| Compound | Space group | Theory | Remark | Spin moment of Er [μB] | experiment |
|---|---|---|---|---|---|
| Er | P63/mmc | vdW-DF2 | 4f moments left out | 0.00 | ordered moment 9 μB (hcp, for Er, neutron diffraction) |